At the r²SCAN with hybrid band edges level, the a-AlO0.6N0.6–single-layer MoS2 interface (remark: a learned potential made the glass; this method failed its lab check) shows a valence band offset (barrier for holes) of 1.121 eV.
At the r²SCAN with HSE06 band edges level, a substitutional S impurity at the O site (SO) in β-ZnC2O4 (site 4e at 0.2 0.2 0.82) (remark: further charges may be stable) shows a ZPL energy for electron capture by the +1 charge state of 4.21 eV, a Franck-Condon shift d_FC for capture of an electron by a center of charge +1 of 0.66 eV, an average phonon energy for electron capture in charge state +1 of 86 meV, an E_em (radiative e⁻ capture, initial charge +1) of 3.55 eV and a spectral width of the emission at room temperature (e⁻ capture, initial q = +1) of 0.58 eV.